Computed values

When Ga2B2N3As (Pmm2) (at the lattice parameters of Al2B2N3As) is calculated with rVV10, the mean distance to the nearest neighbour is 1.698 Å and the mean distance from the Ga site to its 3 nearest neighbours is 1.766 Å. We ran DFT (PBE) on HfZrN2 (P-6m2) (+3% biaxial strain in the (11-20) plane, other dimensions held) and found that its mean distance to the nearest neighbour is 2.305 Å, its shortest distance from Zr to its first shell of neighbours is 2.332 Å and its longest distance from Zr to its first shell of neighbours is 2.382 Å. We ran DFT (r2SCAN) on PbIn2O4 (Ama2) (+1.5% shear strain between [001] and [010]) and found that its mean distance to the nearest neighbour is 2.080 Å, its shortest distance from In to its first shell of neighbours is 2.041 Å and its longest distance from In to its first shell of neighbours is 2.090 Å. When a two-dimensional crystal of CdZnCl4 (under an in-plane biaxial strain of +2.4%) is calculated with DFT (PBE), the mean distance to the nearest neighbour is 2.547 Å, the height between the outermost atoms is 2.756 Å, the shortest distance from Cl to its first shell of neighbours is 2.499 Å and the longest distance from Cl to its first shell of neighbours is 2.689 Å. When Si3GeSn2 (Imm2) (+3% [010] uniaxial strain, lateral dimensions fixed) is calculated with DFT (PBEsol), the mean distance to the nearest neighbour is 2.490 Å, the shortest distance from Si to its first shell of neighbours is 2.416 Å and the longest distance from Si to its first shell of neighbours is 2.601 Å. When VPBr (P-6m2) (at the lattice parameters of TaPBr) is calculated with PBE+D3(BJ), the mean distance to the nearest neighbour is 2.466 Å and the mean distance from the V site to its 6 nearest neighbours is 2.466 Å. When CuAlCl4 (P-42c) (+1% uniaxial strain along [001], other dimensions held) is calculated with DFT (PBEsol), the mean distance to the nearest neighbour is 2.183 Å, the shortest distance from Cl to its first shell of neighbours is 2.159 Å and the longest distance from Cl to its first shell of neighbours is 2.300 Å. When InAl3O6 (R3) (+3% biaxial strain in (11-20), no Poisson relaxation) is calculated with DFT (PBEsol), the mean distance to the nearest neighbour is 1.924 Å, the shortest distance from O to its first shell of neighbours is 1.885 Å and the longest distance from O to its first shell of neighbours is 2.112 Å. We ran DFT (PBEsol) on CaCrMoO6 (P312) (on the lattice of CaTiMoO6) and found that its mean distance to the nearest neighbour is 1.961 Å and its mean distance from the Cr site to its 6 nearest neighbours is 1.904 Å. When Fe3Ni4 (C2/m) (-3% biaxial strain in (100), no Poisson relaxation) is calculated with DFT (PBE), the mean distance to the nearest neighbour is 2.424 Å, the shortest distance from Fe to its first shell of neighbours is 2.423 Å and the longest distance from Fe to its first shell of neighbours is 2.592 Å. We ran DFT (PBEsol) on CuSbSe2 (P3m1) and found that its mean distance to the nearest neighbour is 2.469 Å, its lattice constant c is 7.294 Å and its mean distance from the Se site to its first shell of neighbours is 2.359 Å. When β-Si3N4 (P63/m) (-2.25% biaxial strain in the (10-10) plane, other dimensions held) is calculated with DFT (PBEsol), the mean distance to the nearest neighbour is 1.711 Å, the shortest distance from Si to its first shell of neighbours is 1.709 Å and the longest distance from Si to its first shell of neighbours is 1.724 Å. We ran DFT (PBE) on Hf3N2 (R3m) (+1.5% biaxial strain in the (0001) plane, other dimensions held) and found that its mean distance to the nearest neighbour is 2.266 Å, its shortest distance from Hf to its first shell of neighbours is 2.247 Å and its longest distance from Hf to its first shell of neighbours is 2.343 Å. When Sc3InO6 (R3) (-3.6% [0001] uniaxial strain, lateral dimensions fixed) is calculated with DFT (PBE), the mean distance to the nearest neighbour is 2.068 Å, the shortest distance from O to its first shell of neighbours is 2.060 Å and the longest distance from O to its first shell of neighbours is 2.281 Å. We ran DFT (PBE) on Zn2PbSn (Pm) (+2% biaxial strain in the (001) plane, other dimensions held) and found that its mean distance to the nearest neighbour is 2.809 Å, its shortest distance from Sn to its first shell of neighbours is 2.999 Å and its longest distance from Sn to its first shell of neighbours is 3.147 Å. When Ga4AlAs5 (Imm2) (-2.25% [100] uniaxial strain, lateral dimensions fixed) is calculated with DFT (PBEsol), the mean distance to the nearest neighbour is 2.438 Å, the shortest distance from Ga to its first shell of neighbours is 2.439 Å and the longest distance from Ga to its first shell of neighbours is 2.456 Å. When a two-dimensional crystal of GeSb2STe3 (+0.8% uniaxial strain along the shortest lattice vector) is calculated with DFT (PBEsol), the mean distance to the nearest neighbour is 2.873 Å, the height between the outermost atoms is 10.40 Å, the shortest distance from Ge to its first shell of neighbours is 2.773 Å, the longest distance from Ge to its first shell of neighbours is 2.782 Å and the transverse strain in the plane is -0.207 %. We ran DFT (PBEsol) on a sheet of Sc3In2GaSe6Te3 (remark: doubtful) and found that its mean distance to the nearest neighbour is 2.691 Å and its height between the outermost atoms is 6.498 Å. When Sc4Al3N7 (Immm) (+2.4% biaxial strain in (001), no Poisson relaxation) is calculated with DFT (PBEsol), the mean distance to the nearest neighbour is 2.141 Å, the shortest distance from Al to its first shell of neighbours is 2.062 Å and the longest distance from Al to its first shell of neighbours is 2.237 Å. When HfPtSi (Pnma) (+3% [001] uniaxial strain, lateral dimensions fixed) is calculated with DFT (PBEsol), the mean distance to the nearest neighbour is 2.583 Å, the shortest distance from Si to its first shell of neighbours is 2.505 Å and the longest distance from Si to its first shell of neighbours is 2.841 Å. We ran DFT (r2SCAN) on layered perovskite Li2SrTa2O7 (I4/mmm) (at the lattice parameters of Li2CaTa2O7) and found that its mean distance to the nearest neighbour is 2.028 Å and its mean distance from the Sr site to its 12 nearest neighbours is 2.751 Å. When NaSi (C2/c) (+2.4% biaxial strain in (001), no Poisson relaxation) is calculated with DFT (PBEsol), the mean distance to the nearest neighbour is 2.671 Å, the shortest distance from Si to its first shell of neighbours is 2.397 Å and the longest distance from Si to its first shell of neighbours is 2.480 Å. We ran DFT (PBEsol) on TiSiO4 (P21/c) (on the lattice of GeSiO4) and found that its mean distance to the nearest neighbour is 1.774 Å and its mean distance from the Ti site to its 6 nearest neighbours is 1.912 Å. We ran DFT (PBE) on Ag2ZnO2 (P21/c) (+2% biaxial strain in (100), no Poisson relaxation) and found that its mean distance to the nearest neighbour is 2.080 Å, its shortest distance from O to its first shell of neighbours is 1.982 Å and its longest distance from O to its first shell of neighbours is 2.273 Å. When PbGe3 (P-4m2) (at the lattice parameters of SnGe3) is calculated with DFT (PBEsol), the mean distance to the nearest neighbour is 2.514 Å and the mean distance from the Pb site to its 4 nearest neighbours is 2.647 Å. When cubic perovskite PbCrO3 (at the lattice parameters of PbTiO3) is calculated with DFT (PBE), the mean distance to the nearest neighbour is 2.149 Å and the mean distance from the Cr site to its 6 nearest neighbours is 1.984 Å. When α-cristobalite SiO2 (P41212) (+1.12% shear strain between [110] and [001]) is calculated with DFT (PBEsol), the mean distance to the nearest neighbour is 1.620 Å, the shortest distance from Si to its first shell of neighbours is 1.619 Å and the longest distance from Si to its first shell of neighbours is 1.622 Å. We ran DFT (LDA) on Hf2W2N5 (C2/m) (+4.5% biaxial strain in (001), no Poisson relaxation) and found that its mean distance to the nearest neighbour is 2.120 Å, its shortest distance from N to its first shell of neighbours is 2.023 Å and its longest distance from N to its first shell of neighbours is 2.357 Å. When NiMo3 (P2/m) (at the lattice parameters of WMo3) is calculated with DFT (PBEsol), the mean distance to the nearest neighbour is 2.684 Å and the mean distance from the Ni site to its 8 nearest neighbours is 2.721 Å. We ran DFT (PBEsol) on La2RuAlO6 (R-3) (-1.5% [0001] uniaxial strain, lateral dimensions fixed) and found that its mean distance to the nearest neighbour is 2.005 Å, its shortest distance from O to its first shell of neighbours is 1.886 Å and its longest distance from O to its first shell of neighbours is 2.024 Å. When Al2B4N3As3 (P3m1) (at the lattice parameters of Al2B4N3P3) is calculated with rev-vdW-DF2, the mean distance to the nearest neighbour is 1.903 Å and the mean distance from the As site to its first shell of neighbours is 2.755 Å. We ran DFT (PBEsol) on BaNbSb2 (I4/mmm) (at the lattice parameters of BaWSb2) and found that its mean distance to the nearest neighbour is 2.991 Å and its mean distance from the Nb site to its 8 nearest neighbours is 2.889 Å.